{"compound": "Si3≡C• dangling bond near the Al2O3/4H-SiC(0001) interface", "system": "in the 4H-SiC, 1.1 Å away from interface 2 with Al2O3, C face (000-1)", "method": "DFT-HSE06", "remark": "one site in one model", "total spin moment in charge state -1 [Bohr magnetons]": 0.00, "nearest-neighbor distance of the C atom, to Si, charge state -1 [Å]": 1.824, "partial charge of the carbon atom from intrinsic atomic orbitals, charge state -1 [e]": -1.11}
{"compound": "nitrogen replacing a dangling-bond germanium atom back-bonded to three germanium atoms close to the Ge(001)–Al2O3 interface", "system": "0.3 Å deep in Ge, interface 1, top Al2O3/Ge(001) interface", "method": "DFT-HSE06", "remark": "one site in one model", "total spin moment in charge state 0 [Bohr magnetons]": 0.00, "nearest-neighbor distance of the N atom, to Ge, charge state 0 [Å]": 1.889, "partial charge of the nitrogen atom from intrinsic atomic orbitals, charge state 0 [e]": -0.83}
{"compound": "H-decorated O vacancy near the interface of amorphous HfO2 on amorphous In3GaZn2O8", "system": "1.2 Å from interface 1 on the amorphous In3GaZn2O8 side", "method": "DFT-HSE06", "remark": "one site in one model; the passivant doesn't stay bonded at the defect; its depth differs with its charge", "total spin moment in charge state +3 [Bohr magnetons]": 0.00, "nearest-neighbor distance of the H atom, to O, charge state +3 [Å]": 0.985, "partial charge of the hydrogen atom from intrinsic atomic orbitals, charge state +3 [e]": 0.38}
{"compound": "substitutional Hf on the Te site in freestanding 2H-MoTe2 monolayer", "method": "DFT-HSE06", "remark": "such sites, shapes and spins missed their lab check", "net magnetic moment from spin at q = +1 [Bohr magnetons]": 1, "shortest Hf–Mo interatomic distance at charge +1 [Å]": 2.63, "net Bader charge of Hf in the +1 charge state [e]": 1.25, "net magnetic moment from spin at q = 0 [Bohr magnetons]": 0.0, "shortest Hf–Mo interatomic distance at charge 0 [Å]": 2.69, "net Bader charge of Hf in the 0 charge state [e]": 1.24}
{"compound": "nitrogen vacancy near the Al2O3/GaN(0001) interface", "system": "d = 3.5 Å from interface 2 into GaN, (000-1) N-face of GaN abutting Al2O3, NN: 4 Ga", "method": "DFT-HSE06", "remark": "one site in one model", "total spin moment in charge state +3 [Bohr magnetons]": 0.00, "d(Ga–Ga), shortest across the vacancy in the +3 charge state [Å]": 3.73}
{"compound": "O vacancy with added 2 H near the interface of nitrided SiO2 on the polar faces of 4H-SiC", "system": "0.9 Å into the amorphous SiO2 from interface 1, the Si face, (0001), of 4H-SiC against nitrided SiO2", "method": "DFT-HSE06", "remark": "one site in one model", "total spin moment in charge state 0 [Bohr magnetons]": 0.00}
{"compound": "substitutional Au on the Mo site in freestanding 2H-MoSe2 monolayer", "method": "DFT-HSE06", "remark": "may be a broken-symmetry spin state; such sites, shapes and spins missed their lab check", "net magnetic moment from spin at q = -2 [Bohr magnetons]": 1}
{"compound": "an extra Mg atom in hydrogenated amorphous silicon carbide (SiC:H) with 42% H", "system": "charge 0, mean over cells", "method": "DFT-r2SCAN", "remark": "the glass is a bond-switching model", "net magnetic moment (spin) before the hop [Bohr magnetons]": 0, "dNN(Mg) in the initial state of migration [Å]": 1.76, "network deformation energy of the glass in the initial configuration of the diffusion hop [eV]": 3.90}
{"compound": "H-decorated O vacancy near the interface of amorphous HfO2 on amorphous In2O3", "system": "0.6 Å from interface 1 on the amorphous In2O3 side", "method": "DFT-HSE06", "remark": "one site in one model; the passivant doesn't stay bonded at the defect", "total spin moment in charge state +2 [Bohr magnetons]": 1, "nearest-neighbor distance of the H atom, to O, charge state +2 [Å]": 0.984, "partial charge of the hydrogen atom from intrinsic atomic orbitals, charge state +2 [e]": 0.38, "Hirshfeld spin on the main spin-bearing atom, In, q = +2 [Bohr magnetons]": 0.27}
{"compound": "nitrided SiO2 on Si(110)", "system": "Si dangling bond (backed by three Si, a centre of the Pb family) near the interface, located in Si, interface 2 at a distance of 1.0 Å", "method": "DFT-HSE06", "remark": "one site in one model", "total spin moment in charge state -1 [Bohr magnetons]": 0.00, "minimum bond length at the Si atom (Si–Si bond), charge state -1 [Å]": 2.345, "partial charge of the silicon atom from intrinsic atomic orbitals, charge state -1 [e]": -0.33}
{"compound": "N-decorated O vacancy near the interface of amorphous Al2O3 on amorphous InGaZnO4", "system": "1.2 Å from interface 1 on the amorphous Al2O3 side", "method": "DFT-HSE06", "remark": "one site in one model", "total spin moment in charge state +2 [Bohr magnetons]": 1, "nearest-neighbor distance of the N atom, to O, charge state +2 [Å]": 1.308, "partial charge of the nitrogen atom from intrinsic atomic orbitals, charge state +2 [e]": -0.34, "Hirshfeld spin on the main spin-bearing atom, N, q = +2 [Bohr magnetons]": 0.53}
{"compound": "germanium dangling bond with three silicon neighbors near the interface between SiO2 and relaxed Si0.75Ge0.25(001)", "system": "at a depth of 0.6 Å in the Si0.75Ge0.25 from interface 2", "method": "DFT-HSE06", "remark": "one site in one model", "total spin moment in charge state -1 [Bohr magnetons]": 0.00, "nearest-neighbor distance of the Ge atom, to Si, charge state -1 [Å]": 2.462, "partial charge of the germanium atom from intrinsic atomic orbitals, charge state -1 [e]": -0.33}
{"compound": "As dangling bond (backed by one As, one Ga and one In) with S in place of the As near the interface of Al2O3 on As-terminated In0.5Ga0.5As(001)", "system": "top interface Al2O3/In0.5Ga0.5As(001) with As termination, no. 1, 0.9 Å on the In0.5Ga0.5As side", "method": "DFT-HSE06", "remark": "one site in one model", "total spin moment in charge state -2 [Bohr magnetons]": 0.00, "nearest-neighbor distance of the S atom, to Ga, charge state -2 [Å]": 2.278, "partial charge of the sulfur atom from intrinsic atomic orbitals, charge state -2 [e]": -0.44}
{"compound": "isolated Sn adatom on an unsupported hBN monolayer", "method": "DFT-HSE06", "remark": "such sites, shapes and spins missed their lab check", "net magnetic moment from spin at q = 0 [Bohr magnetons]": 2, "shortest Sn–N interatomic distance at charge 0 [Å]": 2.72, "net Bader charge of Sn in the 0 charge state [e]": 0.03, "net magnetic moment from spin at q = -1 [Bohr magnetons]": 3}
{"compound": "one He atom on defective freestanding ML h-BN (single V_N)", "system": "the relaxed defect's two sides differ, and one is called the upper, in its physisorption well on the upper side", "method": "r2SCAN+rVV10", "magnetic moment from the integrated net spin density [Bohr magnetons]": 1}
{"compound": "substitutional In on the Se site in freestanding 2H-WSe2 monolayer", "method": "DFT-HSE06", "remark": "such sites, shapes and spins missed their lab check", "net magnetic moment from spin at q = +1 [Bohr magnetons]": 0.0, "shortest In–W interatomic distance at charge +1 [Å]": 3.57, "net Bader charge of In in the +1 charge state [e]": 0.60, "net magnetic moment from spin at q = 0 [Bohr magnetons]": 1, "shortest In–W interatomic distance at charge 0 [Å]": 3.36, "net Bader charge of In in the 0 charge state [e]": 0.50}